First-principles data

N on O's site near the interface of amorphous SiO$_{2}$ on amorphous InGaZnO$_{4}$ (model 2), 3.5 angstroms inside the InGaZnO$_{4}$ (amorphous) from interface 2 | HSE06 (remark: one site in one model; includes a wider rearrangement of the stack; this method missed its lab check) | (+3/0) charge transition level above the a-InGaZnO$_{4}$ VBM: 1.43 eV
interstitial O near the interface of amorphous HfO2 on amorphous InGaZnO4, 1.1 Å into the amorphous HfO2 from interface 2, bonded to 1 Hf + 1 O + 1 Zn at charge +2, bonded to 3 Hf at charge -2 | HSE06 (remark: one site in one model; one charge is only metastable; this method missed its lab check) | (0/-1) charge transition level above the a-InGaZnO$_{4}$ VBM: 2.92 eV | separation between the amorphous InGaZnO$_{4}$ conduction-band edge and the 0/-1 trap level, E$_{C}$ − E$_{t}$: -0.29 eV | (0/-1) charge transition level above the a-HfO$_{2}$ VBM: 2.42 eV | separation between the amorphous HfO$_{2}$ conduction-band edge and the 0/-1 trap level, E$_{C}$ − E$_{t}$: 3.14 eV
defect complex of Sn_Ga and H near the interface of amorphous Al$_{2}$O$_{3}$ on amorphous InGaZnO$_{4}$, 2.5 angstroms inside the InGaZnO$_{4}$ (amorphous) from interface 2 | TASK (remark: one site in one model; the glass itself may hold the carrier; includes a wider rearrangement of the stack; the same calculation in HSE06 missed its lab check) | (+2/0) charge transition level above the a-InGaZnO$_{4}$ VBM: 2.14 eV